Computed values

NbMo$_2$VS$_8$ (P$\bar{6}$m2, #187) / r²SCAN / density of states N(E) averaged over approximately E$_F$ ± 0.4 eV 0.249 states/eV per atom / spin polarization around the Fermi energy -8.52 % / max. atomic spin moment m$_s$ 0.995 μB